Calculated properties

Compound  Functional  Remark  Enthalpy of bond dissociation at 298 K [kJ mol⁻¹]  Gibbs free energy of reaction at 298 K and 1 bar [kJ mol⁻¹]  Gibbs free energy of reaction at 500 K and 1 bar [kJ mol⁻¹]  Gibbs free energy of reaction at 700 K and 1 bar [kJ mol⁻¹]
gas-phase reaction Hf(GeH3)(NMe2)3 → Hf(NMe2)3 + GeH3  ωB97M-V//PBE0-D3(BJ)  not checked against measurements  302.2  253  217  183